Simulation summary

CsCuMgF6 in Imma; r2SCAN; electron effective mass along b 2.0 m_e
SmPtAs in P63/mmc; r2SCAN; ε″ (interband, 0.5 eV) 10; ε″ (interband, 0.75 eV) 33; ε″ (interband, 1 eV) 20; ε″ (interband, 1.25 eV) 23; ε″ (interband, 1.5 eV) 19; ε″ (interband, 2 eV) 15
K$_{3}$VO(CO$_{3}$)(O$_{2}$)$_{2}$ in Cm; r2SCAN; r2SCAN-calculated gap in the absence of spin-orbit effects 2.70 eV
C$_{4}$H$_{4}$N$_{2}$NiO$_{10}$V$_{4}$ in Cmcm; r2SCAN+rVV10; mean Bader effective charge Q$_{B}$ of Ni 1.39 e; mean Bader effective charge Q$_{B}$ of V 2.22 e; mean Bader effective charge Q$_{B}$ of C 0.58 e; mean Bader effective charge Q$_{B}$ of O -1.05 e; mean Bader effective charge Q$_{B}$ of N -1.30 e; mean Bader effective charge Q$_{B}$ of H 0.12 e
Sr$_{2}$IrSi$_{3}$ in Fmmm, Ir-193 Mossbauer data; r2SCAN; Ir isomer shift relative to Ir metal 0.85 mm/s
KLuBeTe3 in Cmcm; r2SCAN+rVV10; occupied Te 5s band centre relative to the VBM -10.73 eV; Te 5p electron count per atom (filled states) 4.6; occupied Te 5p band centre relative to the VBM -2.23 eV
Y$_{2}$Ni$_{4}$AgGe$_{3}$ in P-4m2; r2SCAN; width of the hyperbolic frequency range 0.00 eV; mean imaginary part of the interband dielectric function from 800 to 2500 nm 30
Li$_{2}$SrZrCl$_{8}$ in P-1; r2SCAN+rVV10; ΔE$_{f}$ -2.30 eV/atom
TaPdPt in Ama2; r2SCAN; mean Bader atomic volume of tantalum 12.5 Å^3; mean Bader atomic volume of palladium 16.4 Å^3; mean Bader atomic volume of platinum 19.0 Å^3
C12HNF10 in C2, monoclinic; r2SCAN+rVV10; energy above the convex hull 331 meV atom⁻¹; atomisation energy per atom 5.29 eV/atom; density ρ 2.23 g/cm3
BaNpMoO$_{6}$ in C2; r2SCAN+U; Mo–O nearest-neighbor distance 1.94 Å; Np–O nearest-neighbor distance 2.04 Å; Ba–O nearest-neighbor distance 2.70 Å
AgInGeSe$_{4}$ in I-4; r2SCAN+rVV10 shifted to the HSE06 gap; calculated absorption onset relative to the band gap 0.04 eV; direct optical absorption onset E$_{onset}$ at 10 μm⁻¹ 2.74 eV; direct absorption coefficient at 589 nm 3.3 per μm; ideal solar cell efficiency for a 0.5 μm thick absorber with direct absorption only 23.8 %